Computed values

Task: estimate the DFT (r2SCAN) result for an In atom (bonded to 5 O; to 6 O without the defect; 2.59 Å from the defect) at an O vacancy holding one H (charge -1; as H on metal; the missing O was bonded to 1 In, 1 Ga and 2 Zn; nearest metals Zn at 1.7 Å, Zn at 1.8 Å, Ga at 1.8 Å, In at 2.6 Å and Zn at 3.3 Å) in amorphous InGaZnO4 cooled from the melt at 270 K/ps (remark: such values missed their lab check, which had only other elements; a learned potential made the glass; it may ionize in a larger cell; metals trap two of the electrons, and in HSE06 such forms are almost never as stable as charge +1).
Answer: ¹¹⁵In quadrupolar coupling constant C_Q -292 MHz and asymmetry parameter of the nuclear quadrupole interaction 0.41